Computed values

With r2SCAN+rVV10, we obtain for a neutral Sb vacancy in Ge2Sb2Se5 [P-3m1] (Sb-rich) a unrelaxed formation energy of 1.30 eV.

Calculations on Mo on In's site in amorphous InGaZnO4 (mean over sites) with HSE06 hybrid DFT (remark: this method failed its lab check; a learned potential made the glass; only 1 of 6 sites gave a value) yield an effective correlation energy U (charge 0) of 0.73 eV.

With r2SCAN+rVV10, we obtain for Pbca HfO2(010) on R-3m Sr3P2O8(01-12) an interface dipole of 1.63 eV.

With r2SCAN+SOC, we obtain for NiCoTe₂ [P-4m2, tetragonal] an orbital moments (spins along [110], Co) of 0.120 μB.

With r2SCAN meta-GGA, we obtain for Ca₂TiIr₃ [P6₃/mmc, hexagonal] a field gradient Vzz (Ir) of 37.0 ×10²¹ V/m², a field gradient's asymmetry (Ir) of 0.41, a quadrupole coupling size (Ir) of 731 MHz and a highest NQR line (Ir) of 375 MHz.

With B3LYP, we obtain for hcp dysprosium (remark: 4f moments left out) a net moment of 0.6 μB/atom. Measurements on it find a saturation moment per atom of 10 μB (hcp, 0 K).

Calculations on BaAu₄In₃ [P4/mmm, tetragonal] with r2SCAN meta-GGA yield a field gradient Vzz (Au) of 4.76 ×10²¹ V/m² and a field gradient's asymmetry (Au) of 0.81.

Calculations on titanium substituting for aluminum in alpha-aluminium oxide [R-3c, rhombohedral] (at the chemical potential limit most favorable to the defect) with r2SCAN with HSE06 band edges yield a formation energy with Fermi level at valence band top (charge 0) of 1.01 eV.

With r2SCAN+U, we obtain for EuHg₂ [P6/mmm, hexagonal] a Curie Weiss temperature of 40 K. When it is measured, the Curie-Weiss temperature is 29 K (AlB2 type).

With r2SCAN+rVV10, we obtain for HgGe₄I₈ [C2/m, monoclinic] a field gradient Vzz (Hg) of -3.56 ×10²¹ V/m², a field gradient's asymmetry (Hg) of 0.19, a quadrupole coupling size (Hg) of 33.3 MHz and a highest NQR line (Hg) of 16.7 MHz.

Calculations on YMn₃Ni₂ [Amm2, orthorhombic] with r2SCAN meta-GGA yield a nearest neighbours (Mn–Ni) of 2.52 Å and a nearest neighbours (Y–Ni) of 2.90 Å.

Calculations on Im-3m Cr(100) on Cm B4C(010) with r2SCAN+rVV10 yield a shortest distance across of 1.93 Å and an interface dipole of -0.64 eV.

With r2SCAN meta-GGA, we obtain for CaHgSn [P63mc] a field gradient Vzz (Hg) of 9.32 ×10²¹ V/m² and a field gradient's asymmetry (Hg) of 0.00.

With r2SCAN with HSE06 band edges, we obtain for a niobium vacancy defect in M-yttrium orthoniobate a transition level above valence band (+3/+2) of 0.64 eV.

With r2SCAN meta-GGA, we obtain for La₄FeZn₃ [P4/mmm, tetragonal] a plasma frequency of 3.39 eV, a rms Fermi velocity of 3.59 ×10⁵ m/s, a resistivity times mean free path of 17.4 ×10⁻¹⁶ Ω m², a lowest plasma frequency of 2.43 eV, a highest plasma frequency of 3.78 eV and a resistivity times mean free path along best axis of 14.1 ×10⁻¹⁶ Ω m².

Calculations on Sr3Pt2Cu4 [C2/m] with r2SCAN meta-GGA yield a field gradient Vzz (Pt) of 16.2 ×10²¹ V/m² and a field gradient's asymmetry (Pt) of 0.02.

With r2SCAN+U, we obtain for Ce₆TaO₁₂ [R-3, rhombohedral] a band centre from the Fermi level (filled shells, Ce 4f) of -0.73 eV.

With r2SCAN meta-GGA, we obtain for the 193Ir Mössbauer spectrum of MgIrZn₄ [P6/mmm, hexagonal] a quadrupole splitting (Ir) of 0.18 mm/s.

With HSE06+SOC, we obtain for In0.9375Ga0.0625Sb/In0.375Ga0.625Sb on In0.6875Al0.3125Sb(110) (remark: a layer has next to no gap) a hole barrier from the first layer into the second of -0.008 eV and a theoretical first layer's gap of 0.116 eV.

Calculations on BaBiRuO₆ [P312, trigonal] with r2SCAN meta-GGA yield a rms displacement at 298 K (Ba, c) of 0.085 Å, a rms displacement at 298 K (Ba, perpendicular to c) of 0.110 Å, a rms displacement at 298 K (Bi, c) of 0.094 Å, a rms displacement at 298 K (Bi, perpendicular to c) of 0.073 Å, a rms displacement at 298 K (Ru, c) of 0.094 Å and a rms displacement at 298 K (Ru, perpendicular to c) of 0.071 Å.

Calculations on La₂MnPd₃Sn₄ [P-4m2, tetragonal] with r2SCAN meta-GGA (remark: metallic, and in good metals electrons carry most of the heat) yield a bulk over shear modulus of 5.04, a transverse sound speed of 1.49 km/s, a mean sound speed of 1.69 km/s, a Debye temperature of 177 K and a minimum lattice thermal conductivity of 0.46 W/(m K).

Calculations on the 193Ir Mössbauer spectrum of TaCoIr2 [P4/mmm] with r2SCAN meta-GGA yield a quadrupole splitting (Ir) of 2.14 mm/s, a field gradient Vzz (Ir) of 13.8 ×10²¹ V/m² and a field gradient's asymmetry (Ir) of 0.16.

With r2SCAN meta-GGA, we obtain for the 197Au Mössbauer spectrum of Y₂Ni₃AuGe₄ [P-4m2, tetragonal] a quadrupole splitting (Au) of -0.34 mm/s, a field gradient Vzz (Au) of -3.18 ×10²¹ V/m² and a field gradient's asymmetry (Au) of 0.00.

Calculations on LaCrWO₆ [P-31c, trigonal] with r2SCAN+SOC yield an orbital moments (spins along c, Cr) of -0.026 μB.